compound, symmetry, system, functional, result
Y3CuO, Cmcm, -, r²SCAN, electronic density of states near the Fermi level (within about 0.4 eV) 0.736 states/eV per atom
AgBi2O3F, P21/m, "(010) surface, 8.9 Å film", HSE, calculated minimum direct energy gap 3.152 eV
Pd3Ge4(11-20), R-3m, thickness t = 9.8 Å, DFT-LDA, WF 4.78 eV
wurtzite ZnS, P6_3mc, "neutral zinc self-interstitial, 36-atom host supercell, S-rich regime", PET-OMat-S+D3(BJ) (machine-learned potential), ΔE_f 4.84 eV